DFT results

compound	space group	case	functional	result
HfRhNiCu	Pmmm, #47	-0.8% (001) biaxial strain	hybrid DFT (HSE06)	lowest optical phonon at the zone centre (negative if imaginary) 123.2 cm⁻¹
ordered Sn0.125Ge0.25Si0.625	Pmm2, #25	-1.2% (100) biaxial strain	OFR2	volume 21.7 Å³ per atom
SrCaY2Au4Zn4	C2/m	+2.4% biaxial strain in the (001) plane, other dimensions held	DFT (r2SCAN)	mean distance to the nearest neighbour 2.817 Å; shortest distance from Zn to its first shell of neighbours 2.614 Å; longest distance from Zn to its first shell of neighbours 2.657 Å
Fe3PdO	Pm-3m	on the lattice of Fe3PdN	MS-PBEl	net moment 1.63 μB per atom
AuCuGa2O4	P-6m2	-	DD-r2SCANH	theoretical smallest direct gap 3.587 eV
Y3PdZn3Si2	P-62m, #189	-	DFT (PBEsol)	resistivity at 300 K 50.7 μΩ cm
InAsO3	R3m, #160	-	DFT (PBEsol)	elastic constant C13 47.66 GPa; elastic constant C33 90.19 GPa; elastic constant C44 15.05 GPa; Poisson's ratio (Hill average) 0.373; longitudinal speed of sound in a polycrystal 4.721 km/s; transverse speed of sound in a polycrystal 2.123 km/s
InAlSe2	C2/c	-	DFT (PBEsol)	lattice constant a 10.10 Å; lattice constant b 8.109 Å; lattice constant c 6.174 Å; density 4.947 g/cm³; mean distance to the nearest neighbour 2.589 Å; β of the conventional cell 127.3 °